Q: What does PET-OMat-S (machine-learned potential) give for cubic ordered CoSi₀.₅Ge₁.₅ in Pn3̄m, no. 224?
A: The shear modulus (Hill average) is 46.00 GPa, the Young's modulus (Hill average) is 123.1 GPa, the highest zone-centre vibration of the computed cell is 277.5 cm⁻¹, the energy of mixing from CoSi2 and CoGe2 in the Fm-3m structure is 24.28 meV/atom, the Poisson's ratio (Hill average) is 0.338 and the longitudinal speed of sound in a polycrystal is 5.215 km/s.